RPBE on rescaled r2SCAN geometries gives an unsupported 1.19-nm-thick nanosheet with (101) faces, made of tetragonal molybdenum disilicide (I4/mmm) (12 atomic planes, both sides ending in Si 0.99 Å above the adjacent Mo plane as cut, ordered H overlayer adsorbed on the upper side at 7.4 atoms nm⁻², current in the [010] direction at 300 K) (remark: not checked against measurements) a ballistic Landauer conductance per width of 4.97 G₀/nm, a conductance per unit cross-section in the ballistic limit of 0.322 ×10¹⁵ S/m², a (G_bal/A)/(G_bal/A)_bulk of 2.89, a conductivity relative to bulk at the same constant relaxation time of 1.86 and a ballistic conductance ratio G/G_clean (same crystallographic direction) of 0.663.
HSE06 on r2SCAN geometries predicts that an O atom (neighbours Ga at 1.89 Å (which has 3 O), Zn at 1.92 Å (4 O), Zn at 2.05 Å (4 O), Ga at 2.29 Å (5 O); 2.84 Å from the defect) at an O vacancy holding one H (charge 0; as H on metal; the missing O was bonded to 3 Ga; nearest metals Ga at 1.9 Å, Ga at 2.0 Å, Ga at 2.4 Å, Zn at 2.9 Å and Zn at 3.4 Å) in amorphous gallium-zinc oxide (1:1 Ga:Zn) (remark: not checked against measurements; a learned potential made the glass; it may ionize in a larger cell; this form is never the stable one in HSE06) has an isotropic ¹⁷O hyperfine constant a_iso of -49.8 MHz, a ¹⁷O hyperfine principal value (smallest in magnitude) of -41.9 MHz, a principal ¹⁷O HFCC (middle in magnitude) of -42.4 MHz and a ¹⁷O hyperfine principal value (largest in magnitude) of -65.1 MHz.
r2SCAN on HSE06 geometries predicts that a La-for-Hf substitution in orthorhombic hafnia (Pca2_1) (charge +1, spin 1, about C1 symmetry, nucleus: Hf with 7 O at 2.03 to 2.26 Å, 8.28 Å from the atom with the most spin) (remark: a lower, rearranged state exists; the defect's images may have set the spin's place; the electron may be partly the host's own; the isotropic part lacks core polarization) has a ¹⁷⁷Hf Fermi contact hyperfine interaction of 4.80 MHz and a ¹⁷⁷Hf anisotropic hyperfine parameter b (A∥ = a + 2b) of 2.56 MHz.
LAK with a full core hole on r2SCAN geometries gives an O atom (neighbours Ga at 1.80 Å (which has 3 O), Ga at 1.86 Å (4 O), Zn at 1.99 Å (4 O); 2.76 Å from the defect) at an O vacancy (charge +2; the missing O was bonded to 2 Ga and 1 Zn; nearest metals Ga at 2.1 Å, Zn at 2.6 Å, Zn at 3.0 Å, Ga at 3.3 Å and Zn at 3.4 Å) in amorphous gallium-zinc oxide (1:5 Ga:Zn) (1 eV broadening, energies calibrated against the measured ZnO peak) (remark: such values missed their lab check; a learned potential made the glass) an O K-edge onset energy (σ = 0.25 Mb) of 531.87 eV, a center of mass of the O K-edge XAS spectrum between 528 and 548 eV of 538.81 eV, an O K-edge XANES peak energy (peak 1 of 3) of 533.0 eV, a photon energy of O K-edge absorption peak 2 of 3 of 538.5 eV and an E_peak (O K-edge absorption, peak 3 of 3) of 542.0 eV.
r²SCAN predicts that Ni on Y's site in cubic Y2O3 (Ia-3) (charge +1, on the Y site with 6 O at 2.28 Å) (remark: such values missed their lab check, which had only other elements) has an initial-state Y 3d BE shift vs. the perfect crystal (avg. of 6 atoms, 3.4 Å from defect center) of 0.34 eV and an initial-state Y 3d BE shift vs. the perfect crystal (avg. of 4 atoms, 4.0 Å from defect center) of 0.35 eV.
r2SCAN ΔSCF gives a pair made of a F-for-O substitution and an In-for-Sn substitution in alpha-tin monoxide (P4/nmm) (charge 0, atom: O with 3 Sn at 2.16 to 2.23 Å, 1 In at 2.41 Å and 1 F at 2.70 Å, 2.4 Å from the defect) (remark: such values missed their lab check) an EB(O 1s) − EB(O 1s, perfect crystal) of -0.20 eV, an initial-state contribution to the O 1s core-level shift relative to the perfect crystal of -0.18 eV and a final-state contribution to the O 1s core-level shift relative to the perfect crystal of -0.02 eV.
optB86b-vdW on r2SCAN geometries predicts that Ga diffusion via vacancies in tetragonal Ru2Al3 (I4/mmm) (replacing ruthenium, with a ruthenium-site vacancy as its partner) (remark: not checked against measurements; an upper bound; activation energies built on it missed their lab check) has a migration energy in the (001) plane of 3.21 eV, an upper bound on the 3D migration barrier of 6.10 eV and a highest saddle-point energy for solute jumps, relative to the most stable solute–vacancy pair of 2.15 eV.
r2SCAN with HSE06 band edges predicts that Si at an interstitial site in zinc-blende ZnS (F-43m) (optimal growth conditions for doping, Si at 0 eV on a chemical-potential scale where the pure element is 0) (remark: a lower state may be missing; not checked against measurements) has a ΔEf(q = +1) with the Fermi energy at the VBM of 2.96 eV, a ΔEf(q = 0) with the Fermi energy at the VBM of 4.76 eV and a ΔEf(q = -1) with the Fermi energy at the VBM of 7.63 eV.
HSE06 gives a pair made of a Cl-for-O substitution and a Ta-for-Zr substitution in monoclinic zirconium dioxide (charge +1, spin 1/2, on the O site with 3 Zr at a mean 2.09 Å, about C1 symmetry, nucleus: Cl with 1 Ta at 2.37 Å, 2 Zr at 2.45 to 2.61 Å and 3 O at 2.63 to 2.71 Å, part of the defect, 2.37 Å from the atom with the most spin) a quadrupolar coupling constant CQ of chlorine-35 of -13.5 MHz, a ηQ of 0.89, a ∫(ρ↑ − ρ↓) dV over the atom's Voronoi cell of 0.027 electrons, a local s-channel spin population (PAW-sphere projection) of -0.001 electrons, a p contribution to the site's PAW-sphere spin magnetisation of -0.004 electrons and a d-orbital spin population in the atom's PAW sphere of 0.008 electrons.
HSE06 predicts that a pair made of a N-for-O substitution and a missing Zn atom in wurtzite zinc oxide (P6_3mc) (spin magnetic moments of 0 and 1 μB in charge states +3 and +2, respectively, metastable in charge state +2) (remark: it has rearranged away from the named sites; the same atoms are lower as another defect; one charge is never the lowest (negative U)) has a configuration-coordinate difference ΔQ between the q = +3 and q = +2 equilibrium geometries of 3.95 amu^½ Å and a peak atomic displacement for the +3/+2 charge-state pair of 0.26 Å.
HISS predicts that F on O's site in amorphous In-Ga oxide (In:Ga = 1:5) (at an O site originally bonded to Ga at 1.87 Å, Ga at 1.89 Å, In at 2.13 Å) (remark: a learned potential made the glass; not checked against measurements; one site in one model) has a Fermi level, counted upwards from the conduction band minimum, at which the ion takes two electrons and parts into a neutral O vacancy and a distant ion (charge +1) of 0.15 eV.
HSE06-D3(BJ)//r2SCAN+rVV10 with a CCSD(T) cluster correction predicts that the reaction O-SiH(NMe2)2* + OH → O-SiH(NMe2)(OH)* + NMe2 (ligand's substitution by a radical; following O-H* + SiH(NMe2)3 → O-SiH(NMe2)2* + HNMe2; the grafted Si is bonded to one O of the surface) on (101)-oriented alpha-cristobalite SiO2 with a silanol number of 4.9 OH/nm2 (all single silanols) (computational cell spanning 1.63 nm^2) (remark: not checked against measurements) has a net energy change from isolated reactants to isolated products of -1.39 eV, a reaction energy ΔE from non-interacting reactants to adsorbed products, desorption not included of -2.12 eV and an energy cost of releasing the product molecule from the surface into the gas phase of 0.72 eV.